a free-standing (110) film of 5 cation layers cut from rutile (P42/mnm) SnO2, bare by r²SCAN+rVV10 (remark: not checked against measurements) → surface energy (mean of both faces) 1.56 J/m^2, energy above the bulk P42/mnm rutile phase 418.3 meV per cation, absolute difference in E_vac between the top and bottom surfaces 0.00 eV
H-passivated Si(100)-2×1 with each dimer atom bonded to one H, reaction Si-H* + MoOF4 → Si-F* + MoHOF3, 1.18 nm² surface unit cell, gas-phase pressure of 10 Pa by transition-state theory on optB88-vdW//r²SCAN+rVV10 (remark: r2SCAN+rVV10 missed its lab check on sticking probabilities; an electron probably moves on adsorption) → activation energy of the reaction from the adsorbed state, from the local Arrhenius slope at 250 °C 0.81 eV, log k (base 10, k in s⁻¹) for the surface reaction from the adsorbed state at 250 °C 4.8
MeCp adlayer on the Ru(0001) surface, supercell area of 1.02 nm² by rev-vdW-DF2 → φ (coverage 3.9 nm⁻²) 3.45 eV, q_Bader per adsorbate (average, 3.9 nm⁻²) -0.48 e
equilibrium [WF₅(H₂O)](aq) + F⁻(aq) ⇌ [WF₆]⁻(aq) + H₂O by PBE0-D3(BJ)/SMD//B3LYP-D4 with 12 explicit outer waters (remark: the same calculation in ωB97M-V/SMD missed its lab check; the method's mean absolute error on like measurements is 2.2 log units; a species often fell apart among outer waters) → log₁₀ K_bind (25 °C) 1.0
gas-phase reaction Ti(NiPr2)(OMe)3 → Ti(OMe)3 + NiPr2 by CCSD(T)//PBE0-D3(BJ) (remark: not checked against measurements) → bond dissociation enthalpy (BDE) at 298 K 306.6 kJ mol⁻¹
Hf2GaSb3 [P-4m2], r2SCAN structure by r²SCAN + Boltzmann transport with a constant mean free path (remark: this method missed its lab check; the mean Hall coefficient's sign depends on the scattering that is assumed; so anisotropic that a polycrystal's value can lie far from the mean) → weak-field ordinary Hall coefficient at 295 K with the magnetic field along the a axis 1.25 ×10⁻¹⁰ m³/C, R_H (ordinary, B → 0, B ∥ c, T = 295 K, negative if electron-like) 2.24 ×10⁻¹⁰ m³/C, ordinary Hall coefficient R_0 in the weak-field limit at 295 K, averaged over directions (negative for electron-like carriers) 1.58 ×10⁻¹⁰ m³/C
a-Ga-Zn-O (Ga:Zn = 1:1) containing an O_i defect, site with a peroxide configuration at q = 0, O–Ga and O–Zn bonds of 1.91 and 2.00 Å on one O and 1.89 and 2.32 Å on the other, respectively by HSE06 (relaxed in HSE06) (remark: a learned potential made the glass; not checked against measurements, and a related check on crystals missed; one site in one model; a lower form of another sort isn't counted) → (-/0) CTL below the CBM 0.92 eV, (2-/-) CTL below the CBM 2.05 eV, acceptor ionization energy (-/0) 2.03 eV, (2-/-) CTL above the VBM 0.90 eV
a-InGaZnO (In:Ga:Zn = 4:2:3), In atom (bonded to 6 O; 3.13 Å from the defect) at an O vacancy holding two H (charge +2; as one H on metal and a hydroxyl; the missing O was bonded to 3 In; nearest metals In at 2.1 Å, In at 2.5 Å, Zn at 2.8 Å, In at 2.9 Å and Zn at 3.4 Å) by HSE06 on r²SCAN geometries (remark: such values missed their lab check, which had only other elements; a learned potential made the glass) → ¹¹⁵In quadrupolar coupling constant C_Q -119 MHz
germanium (Ge) [No. 227], bismuth replacing germanium at the intrinsic stacking fault on the (111) plane, charge state +1, relative to its bulk site by r²SCAN (VASP) (remark: not checked against measurements) → relative energy of the site with local hexagonal stacking at a distance of 0.4 Å from the middle of the fault -0.078 eV, relative energy of the site with local hexagonal stacking at a distance of 2.9 Å from the middle of the fault -0.058 eV, segregation energy in a cubic-stacked layer 3.7 Å from the fault centre -0.018 eV, segregation energy in a cubic-stacked layer 10.3 Å from the fault centre 0.000 eV
the reaction Al(acac)Cl2* → AlCl2* + acac* on Al-terminated θ-CuAl2(001), acac: acetylacetonate by harmonic transition-state theory on r²SCAN+rVV10//rev-vdW-DF2 (remark: the same calculation in rev-vdW-DF2 missed its lab check on barriers; the surface itself rearranges; DFT didn't follow the whole path) → log10 of the backward rate constant in site⁻¹ s⁻¹ at 300 °C and unit coverages 7.1
extra molybdenum atom in amorphous hydrogenated silicon carbide (a-SiC:H) with H content of 42%, net charge +1, mean of per-cell minimum-energy sites by r²SCAN (remark: the glass is a bond-switching model) → total spin moment of the cell 1 μB
gas-phase reaction La(NEtMe)3 + NH3 → La(NH2)(NEtMe)2 + HNEtMe by ωB97M-V//PBE0-D3(BJ) (remark: not checked against measurements) → ΔrH(298 K) -1.2 kJ mol⁻¹, Δ_rG (298 K, 1 bar) -11 kJ mol⁻¹, Δ_rG (500 K, 1 bar) -19 kJ mol⁻¹, Δ_rG (700 K, 1 bar) -28 kJ mol⁻¹
the gas-phase ion-pair formation e⁻ + LaF → La⁺ + F⁻ + e⁻ by PBE0-D3(BJ)//ωB97X-D3(BJ) (remark: not checked against measurements; an atom's spin-orbit lowering may be too small) → reaction threshold energy from thermochemistry at 0 K 8.78 eV
YB4 [P4/mbm], r2SCAN structure by PBEsol + Boltzmann transport with a constant relaxation time (remark: the same calculation in r2SCAN missed its lab check on Hall coefficients for a constant mean free path; so anisotropic that a polycrystal's value can lie far from the mean) → weak-field ordinary Hall coefficient at 295 K with the magnetic field along the a axis -4.43 ×10⁻¹⁰ m³/C, R_H (ordinary, B → 0, B ∥ c, T = 295 K, negative if electron-like) -20.5 ×10⁻¹⁰ m³/C, ordinary Hall coefficient R_0 in the weak-field limit at 295 K, averaged over directions (negative for electron-like carriers) -9.81 ×10⁻¹⁰ m³/C
cubic diamond (carbon), Oᵢ center, charge-neutral by HSE06 (remark: from a small supercell, whose images affect the defect strongly) → O–C distance to the 2 nearest C neighbors 1.26 angstrom, k_stretch(O–C) for the 2 nearest C atoms 61.9 eV/Å², interatomic distance r(O–C) to the 3rd through 4th closest C atoms 1.86 angstrom, k_stretch(O–C) for the 3rd–4th nearest C 14.2 eV/Å²
C15 LaOs₂, DFT-r2SCAN optimised crystal structure by PBEsol + Boltzmann transport with a constant mean free path (remark: not checked against measurements) → transverse orbital magnetoresistance ratio averaged over three axes for field times mean free path of 100 T nm 1.9 %, transverse orbital magnetoresistance ratio averaged over three axes for field times mean free path of 1000 T nm 31 %, orbital magnetoresistance with field parallel to current (average of three axes, B times mean free path = 100 T nm) 1.3 %, orbital magnetoresistance with field parallel to current (average of three axes, B times mean free path = 1000 T nm) 30 %